1. hexafluorobutadiene adsorbed on bare anatase TiO2(101), coverage 0.86 per nm², reacted: 2 of its F on 1 Ti, rearranged, and in the adsorbate 1 C-C bond formed: HSE06-D3//r2SCAN+rVV10 (remark: not checked against measurements; other products may be lower) reactive adsorption energy relative to the gas-phase molecule (negative = exothermic) -1.07 eV
2. [V(H₂O)₆]3+ + Cl- = [VCl(H₂O)₅]2+ + H₂O (aqueous): r2SCAN-D4/SMD//B3LYP-D4 with 12 explicit outer waters (remark: the same calculation in ωB97M-V/SMD missed its lab check; the method's mean absolute error on like measurements is 1.9 log units) log10 of the association constant at 25 °C -1.2
3. surface reaction BH₂Cl_ads → BHCl_ads + H_ads on single-crystal Mo(110): harmonic transition-state theory on optB88-vdW//rev-vdW-DF2 (remark: the same calculation in rev-vdW-DF2 missed its lab check on barriers) log10 of the rate constant of the forward reaction in s⁻¹ at 200 °C 9.0, log10 of the rate constant of the forward reaction in s⁻¹ at 300 °C 9.9, log10 of the rate constant of the forward reaction in s⁻¹ at 400 °C 10.5, log10 of the reverse rate coefficient in s⁻¹ per surface site at 300 °C, for unit coverages of the reacting species 8.5, log10 of the reactive sticking coefficient at 300 °C 0.0
4. Σ5 (001) twist grain boundary in diamond-cubic Ge: r²SCAN (remark: from thin grains and few k-points, so it can be tenths of an eV off) theoretical band gap 0.47 eV
5. SiClI₃/NbSi₂(101̄2) (Si-terminated): optB88-vdW//rev-vdW-DF2 (remark: the same calculation in rev-vdW-DF2 missed its lab check) Ead (negative = bound) -0.90 eV, reaction energy of formation from gaseous HCl, SiH₄, HI and H₂ -3.73 eV
6. ScCl₃ adsorbed on Al₃Sc(111) exposing both Al and Sc atoms: detailed balance with unit sticking on RPBE//rev-vdW-DF2 (remark: the same calculation in rev-vdW-DF2 missed its lab check on binding energies) log₁₀ of the desorption rate coefficient in s⁻¹ at 200 °C -1.0, log₁₀ of the desorption rate coefficient in s⁻¹ at 300 °C 2.2, log₁₀ of the desorption rate coefficient in s⁻¹ at 400 °C 4.4
7. Sc-substituted polar orthorhombic HfO₂ with Sc on 6.25% of cation sites and 1.56% of the O sites vacant to compensate it, (111) epitaxial film, 0% biaxial strain, alloy modeled by one Hf₃₀Sc₂O₆₃ SQS: LDA (remark: not checked against measurements) average clamped static dielectric constant 21.0, clamped out-of-plane dielectric constant of the film (static) 20.8, mean high-frequency relative permittivity 5.12, static dielectric constant along the long a axis at fixed strain 18.8, εb at fixed strain (static) 22.7, ε33^S (static, polar axis c) 21.5
8. hydroxylated wurtzite ZnO(0001), with 5.6 bridging OH per nm², etch step *Zn + *OH + HF(g) → *Zn-F + H2O(g) (HF turning OH into H2O), periodic surface cell, 1.08 nm² in area: HSE06-D3(BJ)//r2SCAN+rVV10 (remark: not checked against measurements; the polar slab has an unscreened field) reaction energy ΔE = E(separated products) − E(separated reactants) -0.40 eV, ΔE (separated reactants → separated products, best site) -0.48 eV